DFT (r2SCAN) run on Hf3Al3C5 (space group P63/mmc), -1% biaxial strain in the (0001) plane finished: density of states within about 0.4 eV of the Fermi energy = 0.075 states/eV per atom, elastic strain energy = 4.021 meV per atom, mean in-plane normal stress in the tension-positive convention = -5.533 GPa
DFT (r2SCAN) run on ordered Hf₁.₅Ti₀.₅NbN₃ (space group C2/m), +1.5% uniaxial strain along [001] finished: density of states within about 0.4 eV of the Fermi energy = 0.345 states/eV per atom, elastic strain energy = 2.658 meV per atom, axial stress under uniaxial loading (tensile positive) = 5.326 GPa
DFT-PBE run on MgZn2-type HfAl₂, +1.6% biaxial strain in the (0001) plane finished: density of states within about 0.4 eV of the Fermi energy = 0.390 states/eV per atom, elastic strain energy = 6.992 meV per atom, mean in-plane normal stress in the tension-positive convention = 3.971 GPa
PBE+D3(BJ) run on Mo₃VS₈ (space group Imm2), +4.5% shear strain between [100] and [001] finished: density of states within about 0.4 eV of the Fermi energy = 0.245 states/eV per atom, elastic strain energy = 9.028 meV per atom, shear stress σ_s = 3.770 GPa
DFT (LDA) run on Sn6SiC5 (space group Cm) finished: density of states within about 0.4 eV of the Fermi energy = 0.247 states/eV per atom
DFT-PBE run on NbMoCu₃Al₃ (space group Pm), +3% shear strain between [100] and [010] finished: density of states within about 0.4 eV of the Fermi energy = 0.556 states/eV per atom, elastic strain energy = 4.558 meV per atom, shear stress σ_s = 3.348 GPa
DFT-PBEsol run on Ta₃TiSi₈ (space group C222), -1.2% uniaxial strain along [010] finished: density of states within about 0.4 eV of the Fermi energy = 0.312 states/eV per atom, elastic strain energy = 2.086 meV per atom, axial stress under uniaxial loading (tensile positive) = -3.868 GPa
DFT-PBE run on Nb5O12 (space group C2), -0.8% biaxial strain in the (100) plane (remark: doubtful: the average over energy may be far from the value at the Fermi level itself, and can even change the other way) finished: density of states within about 0.4 eV of the Fermi energy = 0.263 states/eV per atom
WC run on beta′-MgAg, on the lattice of MgMn finished: density of states within about 0.4 eV of the Fermi energy = 0.283 states/eV per atom
DFT-PBE run on PbSi₂Ge₃ (space group Cm), +1.5% biaxial strain in the (100) plane finished: density of states within about 0.4 eV of the Fermi energy = 0.121 states/eV per atom, elastic strain energy = 3.446 meV per atom, mean in-plane normal stress in the tension-positive convention = 1.420 GPa
DFT-PBEsol run on TaSi5C6 (space group P3m1) finished: density of states within about 0.4 eV of the Fermi energy = 0.154 states/eV per atom
DFT-PBEsol run on HfCo₄Al₈ (space group I4/mmm), +3% biaxial strain in the (110) plane finished: density of states within about 0.4 eV of the Fermi energy = 0.623 states/eV per atom, elastic strain energy = 21.43 meV per atom, mean in-plane normal stress in the tension-positive convention = 8.186 GPa